At the r²SCAN level, Co₂GeNi (space group I4/mmm, No. 139) shows a 3d orbital population per Co atom (occupied states) of 7.8, a centroid of the occupied Co 3d PDOS (EF = 0) of -2.63 eV, a 3d orbital population per Ni atom (occupied states) of 8.8, a centroid of the occupied Ni 3d PDOS (EF = 0) of -2.44 eV, a 4s orbital population per Ge atom (occupied states) of 1.5 and a centroid of the occupied Ge 4s PDOS (EF = 0) of -10.13 eV. At the r²SCAN level, AgCr₈Cu₃Se₁₆ (space group R3m, No. 160) shows a 4p orbital population per Se atom (occupied states) of 4.6 and a centroid of the occupied Se 4p PDOS (EF = 0) of -3.00 eV. At the r2SCAN+U level, SmMn7O12 (space group Im-3) shows a 5d orbital population per Sm atom (occupied states) of 1.2, a centroid of the occupied Sm 5d PDOS (EF = 0) of -4.84 eV, a 3d orbital population per Mn atom (occupied states) of 4.9, a centroid of the occupied Mn 3d PDOS (EF = 0) of -4.78 eV, a 2p orbital population per O atom (occupied states) of 5.1 and a centroid of the occupied O 2p PDOS (EF = 0) of -4.66 eV. According to r2SCAN+U+rVV10, Br₆Tl₂W (space group I4/m, No. 87) has a 6s orbital population per Tl atom (occupied states) of 2.0, a thallium 6s band centre (filled states only, valence band top at zero) of -3.70 eV, a 6p orbital population per Tl atom (occupied states) of 0.8, a 5d orbital population per W atom (occupied states) of 4.3, a 4p orbital population per Br atom (occupied states) of 5.3 and a bromine 4p band centre (filled states only, valence band top at zero) of -2.17 eV. At the r²SCAN level, GeNi₆Sb (space group Pmm2, No. 25) shows a 3d orbital population per Ni atom (occupied states) of 8.9, a centroid of the occupied Ni 3d PDOS (EF = 0) of -1.96 eV, a 4s orbital population per Ge atom (occupied states) of 1.5, a centroid of the occupied Ge 4s PDOS (EF = 0) of -10.03 eV, a 4p orbital population per Ge atom (occupied states) of 3.2 and a centroid of the occupied Ge 4p PDOS (EF = 0) of -4.73 eV. According to r²SCAN, Mg4Ag3In (space group P4/mmm) has a 4d orbital population per Ag atom (occupied states) of 9.9, a centroid of the occupied Ag 4d PDOS (EF = 0) of -5.44 eV, a 5s orbital population per In atom (occupied states) of 1.7, a centroid of the occupied In 5s PDOS (EF = 0) of -5.89 eV, a 5p orbital population per In atom (occupied states) of 3.6 and a centroid of the occupied In 5p PDOS (EF = 0) of -2.76 eV. According to r2SCAN+rVV10, Bi₃SrZr (space group Pbcm, No. 57) has a 4d orbital population per Zr atom (occupied states) of 3.1, a centroid of the occupied Zr 4d PDOS (EF = 0) of -1.83 eV, a 6s orbital population per Bi atom (occupied states) of 1.8, a centroid of the occupied Bi 6s PDOS (EF = 0) of -10.66 eV, a 6p orbital population per Bi atom (occupied states) of 3.7 and a centroid of the occupied Bi 6p PDOS (EF = 0) of -2.17 eV. At the r²SCAN level, CrRh₂Te₄ (space group C2/m, No. 12) shows a 3d orbital population per Cr atom (occupied states) of 4.9, a centroid of the occupied Cr 3d PDOS (EF = 0) of -2.27 eV, a 4d orbital population per Rh atom (occupied states) of 8.3, a centroid of the occupied Rh 4d PDOS (EF = 0) of -2.97 eV, a 5s orbital population per Te atom (occupied states) of 1.8 and a centroid of the occupied Te 5s PDOS (EF = 0) of -12.10 eV. At the r²SCAN level, OPdScY₂ (space group P4/mmm, No. 123) shows a 2p orbital population per O atom (occupied states) of 4.9 and a centroid of the occupied O 2p PDOS (EF = 0) of -6.86 eV. According to r²SCAN, Fe₉LaTi₂ (space group R-3m, No. 166) has a 5d orbital population per La atom (occupied states) of 2.8, a centroid of the occupied La 5d PDOS (EF = 0) of -2.64 eV, a 4f orbital population per La atom (occupied states) of 0.3, a centroid of the occupied La 4f PDOS (EF = 0) of -1.64 eV, a 3d orbital population per Ti atom (occupied states) of 2.8 and a centroid of the occupied Ti 3d PDOS (EF = 0) of -1.85 eV. According to r²SCAN, Cu₅FePd₂ (space group Pbam, No. 55) has a 3d orbital population per Fe atom (occupied states) of 6.5, a centroid of the occupied Fe 3d PDOS (EF = 0) of -3.77 eV, a 4d orbital population per Pd atom (occupied states) of 9.4, a centroid of the occupied Pd 4d PDOS (EF = 0) of -3.41 eV, a 3d orbital population per Cu atom (occupied states) of 9.8 and a centroid of the occupied Cu 3d PDOS (EF = 0) of -2.71 eV. At the r²SCAN level, HgTl2Pb2 (space group I4/mmm) shows a 6s orbital population per Pb atom (occupied states) of 1.8, a centroid of the occupied Pb 6s PDOS (EF = 0) of -8.11 eV, a 6p orbital population per Pb atom (occupied states) of 2.1 and a centroid of the occupied Pb 6p PDOS (EF = 0) of -2.64 eV. According to r²SCAN, Rh3IrIn4 (space group P4/mmm) has a 4d orbital population per Rh atom (occupied states) of 8.5, a centroid of the occupied Rh 4d PDOS (EF = 0) of -2.42 eV, a 5d orbital population per Ir atom (occupied states) of 8.2, a centroid of the occupied Ir 5d PDOS (EF = 0) of -2.67 eV, a 5s orbital population per In atom (occupied states) of 0.9 and a centroid of the occupied In 5s PDOS (EF = 0) of -7.02 eV. According to r²SCAN, Ge₆MoV₂ (space group C222, No. 21) has a 3d orbital population per V atom (occupied states) of 4.1, a centroid of the occupied V 3d PDOS (EF = 0) of -1.73 eV, a 4d orbital population per Mo atom (occupied states) of 5.5, a centroid of the occupied Mo 4d PDOS (EF = 0) of -2.71 eV, a 4s orbital population per Ge atom (occupied states) of 1.4 and a centroid of the occupied Ge 4s PDOS (EF = 0) of -8.93 eV. According to r²SCAN, Cu₂PdPt (space group R3m, No. 160) has a 4d orbital population per Pd atom (occupied states) of 9.4, a centroid of the occupied Pd 4d PDOS (EF = 0) of -2.79 eV, a 5d orbital population per Pt atom (occupied states) of 9.1, a centroid of the occupied Pt 5d PDOS (EF = 0) of -3.49 eV, a 3d orbital population per Cu atom (occupied states) of 9.8 and a centroid of the occupied Cu 3d PDOS (EF = 0) of -2.26 eV. According to r²SCAN, Cu2Ag4Au5 (space group Pbam) has a 3d orbital population per Cu atom (occupied states) of 9.8, a centroid of the occupied Cu 3d PDOS (EF = 0) of -2.43 eV, a 4d orbital population per Ag atom (occupied states) of 9.9, a centroid of the occupied Ag 4d PDOS (EF = 0) of -4.61 eV, a 5d orbital population per Au atom (occupied states) of 9.8 and a centroid of the occupied Au 5d PDOS (EF = 0) of -4.48 eV. At the r²SCAN level, Ce2PuN2Te2 (space group C2/m) shows a 5p orbital population per Te atom (occupied states) of 4.4 and a centroid of the occupied Te 5p PDOS (EF = 0) of -2.89 eV. At the r²SCAN level, In₅TiZr₆ (space group P2/m, No. 10) shows a 5p orbital population per In atom (occupied states) of 2.3 and a centroid of the occupied In 5p PDOS (EF = 0) of -2.52 eV. At the r2SCAN+U level, Ba₂ClMnO₇Si₂ (space group P4bm, No. 100) shows a 2p orbital population per O atom (occupied states) of 5.2, an oxygen 2p band centre (filled states only, valence band top at zero) of -2.34 eV, a 3p orbital population per Cl atom (occupied states) of 5.7 and a chlorine 3p band centre (filled states only, valence band top at zero) of -1.91 eV. At the r²SCAN level, Sc3Cu7Zn2 (space group R-3m) shows a 3d orbital population per Sc atom (occupied states) of 1.9, a centroid of the occupied Sc 3d PDOS (EF = 0) of -1.97 eV, a 3d orbital population per Cu atom (occupied states) of 9.7, a centroid of the occupied Cu 3d PDOS (EF = 0) of -3.33 eV, a 3d orbital population per Zn atom (occupied states) of 10 and a centroid of the occupied Zn 3d PDOS (EF = 0) of -7.61 eV. According to r2SCAN+rVV10, Cd₄GeSe₆ (space group Cc, No. 9) has a 4d orbital population per Cd atom (occupied states) of 10, a cadmium 4d band centre (filled states only, valence band top at zero) of -7.89 eV, a 4s orbital population per Ge atom (occupied states) of 1.3, a germanium 4s band centre (filled states only, valence band top at zero) of -9.57 eV, a 4p orbital population per Ge atom (occupied states) of 2.3 and a 4p orbital population per Se atom (occupied states) of 4.9. According to r²SCAN, CuScSeSnTe₂ (space group Cmcm, No. 63) has a 3d orbital population per Cu atom (occupied states) of 9.8, a copper 3d band centre (filled states only, valence band top at zero) of -2.31 eV, a 3d orbital population per Sc atom (occupied states) of 1.7, a scandium 3d band centre (filled states only, valence band top at zero) of -2.42 eV, a 5s orbital population per Sn atom (occupied states) of 1.9 and a tin 5s band centre (filled states only, valence band top at zero) of -6.26 eV. At the r²SCAN level, Ge₂IrMg₂Ni (space group Ibam, No. 72) shows a 4p orbital population per Ge atom (occupied states) of 3.5 and a centroid of the occupied Ge 4p PDOS (EF = 0) of -3.73 eV. According to r²SCAN, La3Ni2Cu2Ge2Si2 (space group Immm) has a 3p orbital population per Si atom (occupied states) of 3.2 and a centroid of the occupied Si 3p PDOS (EF = 0) of -2.83 eV.